In on Hf's site in amorphous Hf41Si11N48, mean over sites | PBEsol on r2SCAN geometries (remark: not checked against measurements; a learned potential made the glass; other atoms move most in some hops; some hops end in hardly any well; sites were chosen for an easy hop of the host's atom) | barrier to hop into a neighbouring Hf vacancy 0.39 eV
homogeneous gas reaction HfCl4 + SiHCl → Hf(SiHCl2)Cl3 (bond insertion) | PW6B95-D3(BJ)//ωB97X-D3(BJ) (remark: the same calculation in ωB97M-V missed its lab check on transition metals' reaction enthalpies; the bond is only partly broken in the product) | reaction enthalpy at 298 K -93.1 kJ/mol
the reaction CH3CH2I* → CH3CHI* + H* on Ir(111) precovered with 2.9 CH2CHCH2 per nm², 1.03 nm² cell | RPBE//rev-vdW-DF2 (remark: not checked against measurements) | reaction energy (each species adsorbed separately) 0.38 eV
oxygen vacancy with added NH near the interface of orthorhombic HfO2(100) on amorphous SiO2, 0.3 Å beyond interface 1, inside orthorhombic HfO2 | r²SCAN (remark: one site in one model; includes a wider rearrangement of the stack; not checked against measurements) | binding energy (positive if bound) relative to a free NH radical (charge +1 before and after) 4.68 eV
Y_i in amorphous Zr41Si11N48, initial guess: largest voids, structure relaxed, mean across sites | PBEsol on r2SCAN geometries (remark: the same calculation in r2SCAN missed its lab check; a learned potential made the glass; other atoms move most in some hops; single hops understate the barrier to diffusion) | barrier of the easiest single hop 1.72 eV
SiMe2(NMe2)2 adsorbed on bare monoclinic HfO2(001), non-dissociative adsorption, θ = 0.95 nm⁻² | r2SCAN+rVV10 (remark: not checked against measurements; the surface is metastable, as it has a lower form; a bond of the surface opens) | adsorption energy (negative if bound) -2.08 eV
the aqueous cleavage of the Si-H bond of Si(SiH3)3-H (a cluster model of silicon) by HF2⁻, 1 further explicit water, etchant at 1 mol/L, associative path | ωB97M-V/C-PCM//B3LYP-D4 (remark: this method missed its lab check; the change with temperature is unreliable; rough, as its top isn't a saddle; with so few waters the barrier may be far off) | log10 of the Eyring rate per bond in s⁻¹ (80 °C, 1 mol/L of etchant) -2.1
nitrided SiO2 layer on (001)-oriented Si, Si atom (bonded to 1 Cl at 2.06 Å and 3 Si at 2.34 to 2.39 Å; bonded to the added Cl; 1.4 Å into the Si from the interface) at a Si dangling bond (backed by three Si) with added Cl (charge 0; 0.4 Å into the Si from the interface) in a stack | HSE06 (remark: one small model of the interface) | intrinsic-atomic-orbital (IAO) charge of Si (ground state) 0.30 e
CH3 on Al/Co-terminated CoAl(110) with 4.4 preadsorbed AlCl per nm², A = 0.91 nm² | RPBE//rev-vdW-DF2 (remark: the same calculation in rev-vdW-DF2 missed its lab check on clean surfaces) | adsorption energy (negative if bound) -1.62 eV | change in adsorption energy from the clean surface (positive if weaker) 0.07 eV
gallium phosphide GaP, Os replacing Ga, charge 0, spin 1/2, about C3v symmetry, nucleus: Ga with 4 P at 2.36 Å, 7.78 Å from the atom with the most spin, mean of 3 alike | HSE06 (remark: the isotropic part lacks core polarization) | principal ⁶⁹Ga hyperfine value (smallest in size) 19.3 MHz | principal ⁶⁹Ga hyperfine value (middle in size) 19.7 MHz | principal ⁶⁹Ga hyperfine value (largest in size) 22.3 MHz
H3PO4-assisted hydrolysis of the Si–Si bond in the silicon cluster model Si(SiH3)2F-SiH3 in aqueous solution, 3 additional explicit water molecules, 1 M etchant, associative mechanism | ωB97M-V/SMD//B3LYP-D4 (remark: this method missed its lab check) | Gibbs energy of the reactant complex relative to the separated reactants (25 °C) 10.7 kJ/mol | Gibbs energy of the first transition state relative to the separated reactants (Si-O forms and 2 H transfers, 25 °C) 87.3 kJ/mol | Gibbs energy of the first intermediate relative to the separated reactants (adduct, 25 °C) 66.9 kJ/mol | Gibbs energy of the second transition state relative to the separated reactants (Si-Si breaks, 25 °C) 112.3 kJ/mol | Gibbs energy of the second intermediate relative to the separated reactants (with the bond broken and a new group on the center, 25 °C) 108.5 kJ/mol | Gibbs energy of the third transition state relative to the separated reactants (2 H transfers, 25 °C) 108.6 kJ/mol
a shorted capacitor of wurtzite AlN (0001) between Ni-ended NiSi2(001) electrodes, 8 cation planes thick, fluorite-type NiSi2 strained to fit the film, abrupt single-domain model, polarized from bottom to top, with one N vacancy in the outermost layer at the top interface, one per 75 Å², neutral cell | RPBE on r2SCAN+rVV10 geometries (remark: not checked against measurements; an electrode reconstructed) | vacancy formation energy (relative to N2 at 0 K, uncorrected) 2.58 eV
silicon-rich hydrogenated amorphous silicon nitride (SiN:H) with 13% H (modelled as Si52N56H16), reaction Si-H + HCl → Si-Cl + H2 of one molecule with one Si-H bond, at one 1.5 Å bond picked for a low transition state and for a low product, with the attacked Si bonded to 1 H, 2 N and 1 Si, and the leaving H to 1 Si | rev-vdW-DF2 on r2SCAN+rVV10 geometries (remark: the same calculation in r2SCAN+rVV10 missed its lab check on reaction energies; the glass is a bond-switching model) | reaction energy (from the free gas and the empty glass, with the by-product removed to the gas, negative if favourable) -1.27 eV
amorphous Al2O3 on an amorphous SiO2 substrate, O atom (bonded to 2 Si at 1.69 to 1.73 Å and 1 Al at 1.92 Å; 5.0 Å from the defect's centre; 2.6 Å into the amorphous SiO2 from the interface) at an O vacancy (charge +2; 0.5 Å into the amorphous Al2O3 from the interface) in a stack | PBEsol ΔSCF on HSE06 geometries (remark: atoms' shifts narrowly missed their lab check; one small model of the interface; includes a wider rearrangement of the stack) | core-level O 1s binding-energy shift (relative to the same atom without the defect) 2.20 eV | initial-state part of the O 1s shift (relative to the same atom without the defect) 2.46 eV | final-state (screening) part of the O 1s shift (relative to the same atom without the defect) -0.26 eV
reaction Ru(acac)2(CO)2* → Ru(acac)2(CO)* + CO* on Ru(0001) precovered with 4.4 C2H5 per nm², 1.59 nm² cell, acac: acetylacetonate | RPBE//rev-vdW-DF2 (remark: the layer rearranges into a higher form than its reference, and a lower one may exist; the search may have missed a lower arrangement of the layer; the reactant is unbound in this method, so this means little) | activation barrier from the adsorbed reactant 0.55 eV
4H-SiC (P63mc) with Pb on 1.56% of the C sites (7.6×10²⁰ cm⁻³), periodic array of neutral dopants, site beside 4 Si (hexagonal), at the undoped r2SCAN lattice, site symmetry 3m, no spin-orbit coupling | TASK on r2SCAN geometries (remark: not checked against measurements; another form is close in energy, and other methods may prefer it; other states lie between the host-like edges) | computed gap between the doped cell's filled and empty bands (at the sampled k-points) 1.476 eV